DFT results

DFT (r2SCAN) gives largely disordered OsTl on amorphous HfO2 with 7 O/nm² between them (remark: a learned potential made the glass) a separated-electrode WF of 4.429 eV. DFT (r2SCAN) predicts that a film of W2B on F-terminated diamond(001) has an interfacial energy per unit area (γ_int) of -1.45 J/m^2. DFT (r2SCAN) predicts that a film of YGa6 on GaN(000-1) has an interfacial energy per unit area (γ_int) of 0.63 J/m^2. DFT (r2SCAN) gives HfIr3 on ZnO(10-10) an interfacial energy per unit area (γ_int) of -0.36 J/m^2.